{"compound": "K₂CuAuI₆", "space_group": "I4/mmm", "method": "vdW-DF-C09", "formation enthalpy [eV/atom]": -1.02}
{"compound": "Ca₂GaNbO₆", "space_group": "I4/m", "method": "MACE-MPA-0 (machine-learned potential)", "cell volume per atom [Å3/atom]": 12.0}
{"compound": "LuIrFeB₂", "space_group": "I4̄m2", "method": "MACE-MPA-0 (machine-learned potential)", "frequency of the lowest Γ-point optical mode (negative values denote imaginary frequencies) [cm-1]": 98.71}
{"compound": "PdSe", "space_group": "R-3m", "method": "rVV10", "formation enthalpy [eV/atom]": -0.19}
{"compound": "YAu₄In", "space_group": "Cmmm", "method": "rMS-RPBEl", "D(E) averaged from about 0.2 eV below to about 0.2 eV above EF [states/eV per atom]": 0.462}
{"compound": "InB₄PSb₄", "space_group": "I4̄", "method": "GGA-PBEsol", "directionally averaged hole effective mass (harmonic mean) [m₀]": 0.236, "Hill shear modulus [GPa]": 68.27, "aggregate Young's modulus Y (VRH) [GPa]": 165.1, "elastic constant C11 [GPa]": 171.9, "elastic constant C12 [GPa]": 52.32}
{"compound": "ordered Hg₀.₅Mg₀.₅S", "space_group": "R3m", "method": "GGA-PBEsol", "remark": "doubtful", "static εr": 12.5}
{"compound": "In₃Se₄", "space_group": "R3̄m", "method": "rVV10", "elastic constant C33 [GPa]": 48.42, "elastic constant C44 [GPa]": 12.76, "Poisson's ratio νH in the Hill approximation": 0.304}
{"compound": "NiCo₆Al", "space_group": "P4/mmm", "method": "r²SCAN", "density ρ [g/cm3]": 8.209, "average nearest-neighbor distance [Å]": 2.474, "unit cell dimension a [Å]": 3.531, "c-axis length [Å]": 7.128, "⟨d⟩ from the Co site to its 12 NNs [Å]": 2.505}
{"compound": "AsS₃F", "space_group": "Pc", "system": "lattice fixed to that of PS₃F", "method": "HSE06+D3", "average nearest-neighbor distance [Å]": 1.905, "mean first-shell distance ⟨R⟩ for the As site [Å]": 1.742}
{"compound": "RhZn₂Ga", "space_group": "P2₁/m", "method": "PET-MAD-S 1.6 (machine-learned potential)", "bulk modulus B0 [GPa]": 123}
{"compound": "CsKGe₂As₂", "space_group": "P3m1", "method": "DFT-LDA", "remark": "doubtful: the gap is so narrow that the bands may be inverted", "directionally averaged hole effective mass (harmonic mean) [m₀]": 0.200}